[PBEsol + harmonic transition-state theory on rescaled r²SCAN geometries and vibrations] hexagonal tantalum disilicide (TaSi2) [P6222, no. 180], sulfur hopping between interstitial positions, S on the Si site with that atom kicked out in the ground state, along the fastest diffusion direction, [001], at 1 bar S2, assuming a dilute solution and no compound formation (remark: not checked against measurements; one saddle of the network is mostly a move of host atoms, with an assumed prefactor; reaching this path from the most stable site may cost more): log10 of the permeability in atoms/(m s) (100 °C) = -47.7, log10 of the permeability in atoms/(m s) (400 °C) = -18.9, log10 of the permeability in atoms/(m s) (800 °C) = -5.6
[RPBE + harmonic transition-state theory on rescaled r²SCAN geometries and vibrations] Ta5N6 [P63/mcm], O migration by the interstitial mechanism, in the fastest direction, along [001], under 1 bar of O2, as if the solution stayed dilute and no compound formed (remark: not checked against measurements; the real crystal is probably full of vacancies, unlike this ideal one; a lower path may have been missed): log10 of the permeability in atoms/(m s) (100 °C) = -21.0, log10 of the permeability in atoms/(m s) (400 °C) = -3.7, log10 of the permeability in atoms/(m s) (800 °C) = 4.4
[RPBE + harmonic transition-state theory on rescaled r²SCAN geometries and vibrations] cubic platinum dialuminide (PtAl2) [Fm-3m, no. 225], chlorine hopping between interstitial positions, lowest-energy state has Cl occupying a Pt site with that Pt displaced, partial pressures of HCl and H2 both 1 bar, assuming dilute solution and no compound (remark: not checked against measurements; the lowest interstitial has a host atom off its site, which may take a high barrier to reach; in the undisturbed crystal it would dissolve less, bind to vacancies much more strongly and perhaps move faster; an unconverged hop may be higher; reaching this path from the most stable site may cost more): log10 of the permeability in atoms/(m s) (100 °C) = -31.9, log10 of the permeability in atoms/(m s) (400 °C) = -9.7, log10 of the permeability in atoms/(m s) (800 °C) = 0.7
[r²SCAN+rVV10 + harmonic transition-state theory on rescaled r²SCAN geometries and vibrations] Ti5Si3 [P63/mcm], Br migration by the interstitial mechanism, in the fastest direction, along [001], under 1 bar of Br2, as if the solution stayed dilute and no compound formed (remark: not checked against measurements; one saddle of the network is mostly a move of host atoms, with an assumed prefactor; beyond the dilute limit, so only a formal value): log10 of the permeability in atoms/(m s) (100 °C) = -16.5
[RPBE + harmonic transition-state theory on rescaled r²SCAN geometries and vibrations] cubic tantalum monocarbide (TaC) [Fm-3m, no. 225], phosphorus hopping between interstitial positions, lowest-energy state has P occupying a C site with that C displaced, P2 partial pressure 1 bar, assuming dilute solution and no compound (remark: not checked against measurements; the small cell strains the interstitial, raising its energy; the small cell strains the saddle, raising its energy; reaching this path from the most stable site may cost more): log10 of the permeability in atoms/(m s) (100 °C) = -103.1, log10 of the permeability in atoms/(m s) (400 °C) = -49.4, log10 of the permeability in atoms/(m s) (800 °C) = -24.5
[r²SCAN + harmonic transition-state theory] cubic titanium monocarbide (TiC) [Fm-3m, no. 225], phosphorus hopping between interstitial positions, lowest-energy state has P occupying a C site with that C displaced, partial pressures of PH3 and H2 both 1 bar, assuming dilute solution and no compound (remark: not checked against measurements; the lowest interstitial has a host atom off its site, which may take a high barrier to reach; in the undisturbed crystal it would dissolve less, bind to vacancies more strongly and perhaps move faster; a lower path may have been missed; reaching this path from the most stable site may cost more): log10 of the permeability in atoms/(m s) (100 °C) = -79.0, log10 of the permeability in atoms/(m s) (400 °C) = -33.5, log10 of the permeability in atoms/(m s) (800 °C) = -12.2
[PBEsol + harmonic transition-state theory on rescaled RPBE geometries and vibrations] cubic nickel (Ni) [Fm-3m, no. 225], sulfur hopping between interstitial positions, ferromagnetic host, exposed to H2S and H2 at 1 bar each, treated as a dilute solid solution with no compound precipitation (remark: not checked against measurements): log10 of the permeability in atoms/(m s) (100 °C) = -21.1, log10 of the permeability in atoms/(m s) (400 °C) = -2.5, log10 of the permeability in atoms/(m s) (800 °C) = 6.3
[PBEsol + harmonic transition-state theory on rescaled r²SCAN geometries and vibrations] TiAl [P4/mmm], Cl migration by the interstitial mechanism, in the fastest direction, along [001], under 1 bar each of HCl and H2, as if the solution stayed dilute and no compound formed (remark: not checked against measurements; run without spin, though r2SCAN would give the crystal moments): log10 of the permeability in atoms/(m s) (100 °C) = -39.6, log10 of the permeability in atoms/(m s) (400 °C) = -14.0, log10 of the permeability in atoms/(m s) (800 °C) = -2.1
[RPBE + harmonic transition-state theory on rescaled r²SCAN geometries and vibrations] cubic ruthenium monosilicide (RuSi) [Pm-3m, no. 221], iodine hopping between interstitial positions, lowest-energy state has I occupying a Si site with that Si displaced, partial pressures of HI and H2 both 1 bar, assuming dilute solution and no compound (remark: not checked against measurements; the small cell strains the interstitial, raising its energy; the small cell strains the saddle, raising its energy; one saddle of the network is mostly a move of host atoms, with an assumed prefactor): log10 of the permeability in atoms/(m s) (100 °C) = -163.8, log10 of the permeability in atoms/(m s) (400 °C) = -83.3, log10 of the permeability in atoms/(m s) (800 °C) = -45.9
[PBEsol + harmonic transition-state theory on rescaled r²SCAN geometries and vibrations] cubic tungsten (W) [Pm-3n, no. 223], bromine hopping between interstitial positions, HBr and H2 partial pressures of 1 bar each, dilute-solution approximation, compound formation neglected (remark: not checked against measurements; the small cell strains the saddle, raising its energy): log10 of the permeability in atoms/(m s) (100 °C) = -115.3, log10 of the permeability in atoms/(m s) (400 °C) = -56.4, log10 of the permeability in atoms/(m s) (800 °C) = -29.1
[r²SCAN+rVV10 + harmonic transition-state theory on rescaled r²SCAN geometries and vibrations] Mo2C [Pbcn], S migration by the interstitial mechanism, at rest S takes a site of C and pushes that atom out, in the fastest direction, along [001], under 1 bar each of H2S and H2, as if the solution stayed dilute and no compound formed (remark: not checked against measurements; the lowest interstitial has a host atom off its site, which may take a high barrier to reach; in the undisturbed crystal it would dissolve less, bind to vacancies more strongly and perhaps move faster; one saddle of the network is mostly a move of host atoms, with an assumed prefactor; reaching this path from the most stable site may cost more): log10 of the permeability in atoms/(m s) (100 °C) = -37.0, log10 of the permeability in atoms/(m s) (400 °C) = -11.9, log10 of the permeability in atoms/(m s) (800 °C) = -0.1
[r²SCAN + harmonic transition-state theory] orthorhombic titanium disilicide (TiSi2) [Cmcm, no. 63], bromine hopping between interstitial positions, parallel to [001], the direction of highest diffusivity, in 1 bar HBr + 1 bar H2, treated as a dilute solid solution with no compound phases, at equilibrium Br replaces one Si and pushes it off its site (remark: not checked against measurements; the lowest interstitial has a host atom off its site, which may take a high barrier to reach; the small cell strains the saddle, raising its energy; one hop wasn't confirmed by a DFT saddle, so a barrier may be higher; a lower path may have been missed; reaching this path from the most stable site may cost more): log10 of the permeability in atoms/(m s) (100 °C) = -111.1, log10 of the permeability in atoms/(m s) (400 °C) = -54.0, log10 of the permeability in atoms/(m s) (800 °C) = -27.4
[PBEsol + harmonic transition-state theory on rescaled r²SCAN geometries and vibrations] hexagonal titanium aluminum carbide (Ti2AlC) [P63/mmc, no. 194], fluorine hopping between interstitial positions, highest-D direction, (001) in-plane, exposed to HF and H2 each at 1 bar, Henrian behavior and no compound precipitation assumed (remark: not checked against measurements; one saddle of the network is mostly a move of host atoms, with an assumed prefactor): log10 of the permeability in atoms/(m s) (400 °C) = 12.1, log10 of the permeability in atoms/(m s) (800 °C) = 14.4
[r²SCAN + harmonic transition-state theory] cubic hafnium mononitride (HfN) [Fm-3m, no. 225], bromine hopping between interstitial positions, lowest-energy state has Br occupying a N site with that N displaced, Br2 partial pressure 1 bar, assuming dilute solution and no compound (remark: not checked against measurements; the small cell strains the interstitial, raising its energy; the small cell strains the saddle, raising its energy): log10 of the permeability in atoms/(m s) (100 °C) = -156.0, log10 of the permeability in atoms/(m s) (400 °C) = -78.9, log10 of the permeability in atoms/(m s) (800 °C) = -43.0
[PBEsol + harmonic transition-state theory on rescaled r²SCAN geometries and vibrations] V2AlC [P63/mmc], Cl migration by the interstitial mechanism, in the fastest direction, within the (001) plane, under 1 bar of Cl2, as if the solution stayed dilute and no compound formed (remark: not checked against measurements; one saddle of the network is mostly a move of host atoms, with an assumed prefactor): log10 of the permeability in atoms/(m s) (100 °C) = -45.5, log10 of the permeability in atoms/(m s) (400 °C) = -17.5, log10 of the permeability in atoms/(m s) (800 °C) = -4.5
[PBEsol + harmonic transition-state theory on rescaled r²SCAN geometries and vibrations] Ta4N5 [I4/m], O migration by the interstitial mechanism, in the fastest direction, along [001], under 1 bar each of H2O and H2, as if the solution stayed dilute and no compound formed (remark: not checked against measurements): log10 of the permeability in atoms/(m s) (100 °C) = -52.4, log10 of the permeability in atoms/(m s) (400 °C) = -20.0, log10 of the permeability in atoms/(m s) (800 °C) = -4.9
[PBEsol + harmonic transition-state theory on rescaled r²SCAN geometries and vibrations] CoAl [Pm-3m], Br migration by the interstitial mechanism, under 1 bar of Br2, as if the solution stayed dilute and no compound formed (remark: not checked against measurements; run without spin, though r2SCAN would give the crystal moments; the small cell strains the interstitial, raising its energy; the small cell strains the saddle, raising its energy): log10 of the permeability in atoms/(m s) (100 °C) = -114.5, log10 of the permeability in atoms/(m s) (400 °C) = -55.7, log10 of the permeability in atoms/(m s) (800 °C) = -28.4
[r²SCAN+rVV10 + harmonic transition-state theory on rescaled r²SCAN geometries and vibrations] orthorhombic dinickel silicide (Ni2Si) [Pnma, no. 62], chlorine hopping between interstitial positions, fastest diffusion direction [010], 1 bar Cl2, dilute limit assumed, compound formation neglected (remark: not checked against measurements; the small cell strains the interstitial, raising its energy; the small cell strains the saddle, raising its energy; an unconverged hop may be higher): log10 of the permeability in atoms/(m s) (100 °C) = -71.6, log10 of the permeability in atoms/(m s) (400 °C) = -31.9, log10 of the permeability in atoms/(m s) (800 °C) = -13.4
[PBEsol + harmonic transition-state theory on rescaled r²SCAN geometries and vibrations] tetragonal titanium aluminum nitride (TiAlN2) [I41/amd, no. 141], sulfur hopping between interstitial positions, S on the N site with that N atom displaced, fastest direction, in the (001) plane, 1 bar each of H2S and H2, dilute limit, no compound formation (remark: not checked against measurements; the small cell strains the interstitial, raising its energy; the small cell strains the saddle, raising its energy; one saddle of the network is mostly a move of host atoms, with an assumed prefactor; a lower path may have been missed): log10 of the permeability in atoms/(m s) (100 °C) = -108.4, log10 of the permeability in atoms/(m s) (400 °C) = -51.4, log10 of the permeability in atoms/(m s) (800 °C) = -24.8
[RPBE + harmonic transition-state theory on rescaled r²SCAN geometries and vibrations] hexagonal tantalum mononitride (TaN) [P-62m, no. 189], phosphorus hopping between interstitial positions, P on the N site with that atom kicked out in the ground state, along the fastest diffusion direction, [001], at 1 bar P2, assuming a dilute solution and no compound formation (remark: not checked against measurements; the small cell strains the interstitial, raising its energy; the small cell strains the saddle, raising its energy; one saddle of the network is mostly a move of host atoms, with an assumed prefactor; a lower path may have been missed): log10 of the permeability in atoms/(m s) (100 °C) = -94.4, log10 of the permeability in atoms/(m s) (400 °C) = -44.9, log10 of the permeability in atoms/(m s) (800 °C) = -21.9
[PBEsol + harmonic transition-state theory on rescaled r²SCAN geometries and vibrations] hexagonal rhenium (Re) [P63/mmc, no. 194], fluorine hopping between interstitial positions, ∥ [001] (fastest axis), P_HF = P_H2 = 1 bar, dilute behavior assumed, formation of compound phases excluded (remark: not checked against measurements; reaching this path from the most stable site may cost more): log10 of the permeability in atoms/(m s) (100 °C) = -61.3, log10 of the permeability in atoms/(m s) (400 °C) = -26.2, log10 of the permeability in atoms/(m s) (800 °C) = -9.9
[RPBE + harmonic transition-state theory on rescaled r²SCAN geometries and vibrations] orthorhombic molybdenum mononitride (MoN) [Pnma, no. 62], bromine hopping between interstitial positions, parallel to [010], the direction of highest diffusivity, in 1 bar HBr + 1 bar H2, treated as a dilute solid solution with no compound phases, at equilibrium Br replaces one N and pushes it off its site (remark: not checked against measurements; the defect's cell may have distorted, which slightly raises its energy; the small cell strains the interstitial, raising its energy; the small cell strains the saddle, raising its energy; the barrier along one axis is at rougher settings; one hop wasn't confirmed by a DFT saddle, so a barrier may be higher; a lower path may have been missed): log10 of the permeability in atoms/(m s) (100 °C) = -159.6, log10 of the permeability in atoms/(m s) (400 °C) = -81.2, log10 of the permeability in atoms/(m s) (800 °C) = -44.8
[r²SCAN+rVV10 + harmonic transition-state theory on rescaled r²SCAN geometries and vibrations] hexagonal tungsten carbide (WC) [P-6m2, no. 187], bromine hopping between interstitial positions, Br on the C site with that C atom displaced, fastest direction, in the (001) plane, 1 bar each of HBr and H2, dilute limit, no compound formation (remark: not checked against measurements; the small cell strains the interstitial, raising its energy; the small cell strains the saddle, raising its energy; one saddle of the network is mostly a move of host atoms, with an assumed prefactor; a lower path may have been missed): log10 of the permeability in atoms/(m s) (100 °C) = -222.1, log10 of the permeability in atoms/(m s) (400 °C) = -115.7, log10 of the permeability in atoms/(m s) (800 °C) = -66.2